First-principles data

## tetragonal Fe2Ni (I4/mmm), under 3 GPa pressure
WC results
density of states within about 0.2 eV of the Fermi energy: 0.758 states/eV per atom
mean Fermi velocity ⟨v_F⟩: 3.752 10⁵ m/s
spin polarization around the Fermi energy: -27.22 %
maximum atom-resolved spin moment: 2.468 μB

## tetragonal PbSrNb2O6 (P4/mmm), (001) plane strained biaxially by +1.2%
r2SCAN meta-GGA results
density of states within about 0.2 eV of the Fermi energy: 0.311 states/eV per atom
E_strain: 4.154 meV atom⁻¹
average in-plane stress (tensile positive): 4.252 GPa

## trigonal SbVS4 (P3m1), -3% equibiaxial strain in (0001), other strain components zero
PBE+D3(BJ) results
density of states within about 0.2 eV of the Fermi energy: 0.449 states/eV per atom
spin polarization around the Fermi energy: 24.99 %
maximum atom-resolved spin moment: 1.026 μB
E_strain: 18.84 meV atom⁻¹
average in-plane stress (tensile positive): -5.230 GPa

## VAsCl, two-dimensional (2D) nanosheet
r2SCAN meta-GGA results
remark: doubtful
density of states within about 0.2 eV of the Fermi energy: 0.359 states/eV per atom
spin polarization around the Fermi energy: 9.93 %

## trigonal WMo3N4 (P-3m1)
DFT (PBE) results
density of states within about 0.2 eV of the Fermi energy: 0.434 states/eV per atom

## MnFe (P4/mmm)
LDA (VWN) results
remark: doubtful
density of states within about 0.2 eV of the Fermi energy: 1.535 states/eV per atom
mean Fermi velocity ⟨v_F⟩: 3.117 10⁵ m/s

## NbP (P63/mmc)
rSCAN results
remark: doubtful
density of states within about 0.2 eV of the Fermi energy: 0.638 states/eV per atom

## trigonal MoPt2Ni2Si4 (P3m1)
RPBE results
density of states within about 0.2 eV of the Fermi energy: 0.662 states/eV per atom